Formula; System; Theory; Distance from the Pd center to the ligand's coordinated ring nitrogen [angstrom]; Distance between palladium and the coordinated water oxygen [angstrom]
aqueous [Pd(C3H4N2)2(H2O)2]²⁺; "square planar, singlet, ligand bound by 2 ring N, protonated at ring N ×2; ligand, in any protonation state: imidazole"; B3LYP-D4/C-PCM with no outer waters; 1.985; 2.091